Computed values

At the GGA-PBEsol level, Zr2TaTiSi8 (C222) shows a density of electronic states g(E) within roughly 0.4 eV on either side of the Fermi level of 0.259 states/eV per atom and a mixing energy relative to ZrTiSi₄ and ZrTaSi₄ in the F222 structure of -5.441 meV/atom.
According to vdW-DF-C09, the (100) surface of Pb5S4Se (I4/mmm) (6.3 Å film) (remark: doubtful: it includes the strain energy of another functional's geometry) has a surface energy per unit area of 0.8 J/m^2.
At the GGA-PBE level, the (110) facet of alpha-SnS (Pnma) (t_film = 9.5 Å) shows an average nearest-neighbor distance of 2.556 angstrom, a film thickness measured between the outermost atomic centers of 8.193 angstrom and a minimum atomic pair distance r_min of 2.460 angstrom.
At the AM05 level, a neutral H interstitial in zinc-blende SiC (supercell size: 54 atoms, chemical potential limit: Si-rich) (remark: doubtful: it includes the strain energy of another functional's geometry) shows a defect formation enthalpy ΔHf of 2.3 eV.
At the r²SCAN level, a sheet of HgGeBr6 (remark: doubtful: it includes the strain energy of another functional's geometry) shows a formation energy per atom of -0.6 eV per atom.
At the PBE+D3(BJ) level, Bi4Sb4TeSe11 (Pm) shows a V/N of 28 Å³ per atom.
According to r²SCAN+D3(BJ)-ATM, the (10-10) facet of Mg₂SnZn₃S₃Se₃ (P31m) (t_film = 18.1 Å) has an electron affinity of 3.3 eV.
According to HSE06@PBE, the (110) facet of rock-salt MgO (t_film = 7.4 Å) has a VBM depth below vacuum of 5.9 eV. Experiment gives MgO (Fm-3m) an ionisation energy of 9.1 eV (UPS).
At the GGA-PBEsol level, PtCuNi (F-43m) shows a highest spin moment of any atom of 0.692 Bohr magnetons.
At the LDA level, a neutral N monovacancy in Ga₂AlNP₂ (Imm2) (30-site supercell, all Δμ = 0 relative to the elemental phases) (remark: doubtful: it includes the strain energy of another functional's geometry) shows a defect formation enthalpy ΔHf of 2.8 eV.
At the PET-OMat-S+D3(BJ) (machine-learned potential) level, InGa₃Al₄P₆As₂ (Pm) shows a formation energy per atom of -0.4 eV per atom.
According to GGA-PBE, the (001) facet of cuprostibite (Cu₂Sb) (t_film = 6.2 Å) has a surface energy per unit area of 0.4 J/m^2.
According to r²SCAN, Cd₂ZnHgTe₄ (Cm) has a computed Eg of 0.7 eV.
According to PBE+D3(BJ), a sheet of Sb2STe2 (C2/m) (1 layer) has a formation energy per atom of -0.1 eV per atom.
At the LDA level, Mg substituting for In in In3ScAl2N6 (P31m) (1 in 9) shows a computed widest band gap in the vicinity of the Fermi level of 1.546 eV and a computed highest occupied to lowest unoccupied eigenvalue gap of 0.000 eV.
At the rVV10 level, a 2D sheet of ordered Sn₀.₅Ge₀.₅S (Pmc2₁) (thickness of 2 layers) shows an average nearest-neighbor distance of 2.528 angstrom, a thickness between the outermost atoms of 8.336 angstrom and an average spacing between neighboring layers of 5.550 angstrom.
At the GGA-PBEsol level, KPb₃ (Pm-3m) (remark: doubtful) shows a density of electronic states g(E) within roughly 0.4 eV on either side of the Fermi level of 0.457 states/eV per atom.
According to SCAN, Sn₂Ge₂S₅Se₃ (Cm) (remark: doubtful: it includes the strain energy of another functional's geometry) has a formation energy per atom of -0.3 eV per atom.
According to GGA-PBE, the (10-10) facet of CdI2-type RhTe₂ (t_film = 10.2 Å) (remark: doubtful) has a density of electronic states g(E) within roughly 0.2 eV on either side of the Fermi level of 0.461 states/eV per atom.
According to GGA-PBEsol, a neutral Sb monovacancy in In₃As₂Sb (P3m1) (24-atom supercell) (remark: doubtful: the moment doesn't fit the electron count, so bands are partly filled on this k-mesh) has a total spin magnetic moment of the cell of 0.539 Bohr magnetons and a highest spin moment of any atom of 0.051 Bohr magnetons.
At the SevenNet-0 (machine-learned potential) level, Cd₈Se₃STe₄ (P3m1) shows a shear modulus (VRH average) of 9.44 GPa, a VRH-averaged elastic modulus E of 26.08 GPa, an elastic constant C11 of 47.68 GPa, an elastic constant C12 of 31.20 GPa, an elastic constant C13 of 28.37 GPa and an elastic constant C33 of 58.93 GPa.
At the PET-OMat-S (machine-learned potential) level, a 2D sheet of In₃AlGa₂Se₄Te₂ shows an E_mix (reference: In₃Ga₃Se₄Te₂ and In₃Al₃Se₄Te₂ sheets of the same type) of -2.541 meV/atom.
At the PBE+D3(BJ) level, a 2D sheet of In₃Ga₃Se₄Te₂ (Cm) (1 ML) shows an average nearest-neighbor distance of 2.560 angstrom, a thickness between the outermost atoms of 5.555 angstrom, a lattice parameter a of 3.995 angstrom and a lattice constant b of 20.66 angstrom.
At the HSE03 level, the (010) facet of TiO₂ (Pnma) (t_film = 3.8 Å) shows a computed Eg of 4.8 eV. In the lab, bulk TiO2 (phase not stated) shows a band gap of 3.0 eV (298 K).
According to GGA-PBE, a neutral In monovacancy (site 2 of 2) in In₂GaAlSb₄ (P3m1) (32-atom supercell) has a density of electronic states g(E) within roughly 0.4 eV on either side of the Fermi level of 0.281 states/eV per atom.
At the GW (G0W0 from PBE) level, AlBN₂ (Amm2) shows a computed Eg of 4.5 eV.
At the GGA-PBEsol level, a neutral K vacancy in CsKBrI (Pmm2) (under +1% of biaxial strain in the (100) plane (on the ordered crystal's own axes), 32-atom cell, from the pure elements) shows a defect formation enthalpy ΔHf of 4.2 eV.
At the GGA-PBE level, an As atom occupying a P lattice site (next to 2 Ga and 2 In) in In₄GaAlP₆ (Pm) (site fraction 1/12) shows a lattice parameter a of 7.137 angstrom, a lattice constant b of 4.115 angstrom, a c-axis length of 10.08 angstrom, an average distance from the dopant site to its 4 nearest neighbors of 2.576 angstrom and a ΔV_atom/V_atom of 0.968 %.
According to LDA, a neutral As monovacancy (site 3 of 3) in ordered AlP₀.₅As₀.₅ (P3m1) (48-site supercell, all Δμ = 0 relative to the elemental phases) (remark: doubtful: it includes the strain energy of another functional's geometry) has a defect formation enthalpy ΔHf of 4.1 eV.
According to rev-vdW-DF2, a neutral S-on-Mo antisite in MoVS₂Se₂ (P-6m2) (24-site supercell, all Δμ = 0 relative to the elemental phases) has a defect formation enthalpy ΔHf of 5.5 eV.
According to r²SCAN, a 2D sheet of CdPb₂Br₆ has an electron affinity of 3.7 eV.
At the GGA-PBEsol level, the (100) facet of La₂Ni₂In (P4/mbm) (t_film = 11.3 Å) shows a work function of 2.7 eV.